First-principles data

In in dilute solid solution in Ti₂AlN MAX phase was studied in DFT (r2SCAN) (remark: it replaces Al; with a chemical potential of -0.78 eV for the replaced atom), where its heat of solution from its element equals -0.37 eV. Within r2SCAN+rVV10 with HSE06 band edges, Te vacancy in Ag2In2TeSe3 (space group C2) (in the growth that favours it most) (remark: further charges may be stable) is found to have a formation energy with Fermi level in mid gap of 1.71 eV. Within DFT (r2SCAN), a (110)-oriented CsCl-type YbRh surface (outermost layer YbRh, subsurface YbRh) is found to have a moment within spheres of topmost atoms (Yb) of 0.39 μB. Within r2SCAN+rVV10 with HSE06 band edges, a Si_B center in B2 Ba1 Se4 (space group No. 9) (site 4a at 0.08 0.48 0.91, in the growth that favours it most) is found to have a formation energy with Fermi level at valence band top (charge +1) of 0.17 eV.